Crystal & Symmetry & Theory & Volume [Å³ per atom] \\
\hline
Li2TaAsO6 & R-3 & MACE-MPA-0+D3(BJ) (machine-learned potential) & 10 \\